{"compound": "Si4GeSn3", "space_group": "P2", "method": "LDA", "volume [Å³/atom]": 24}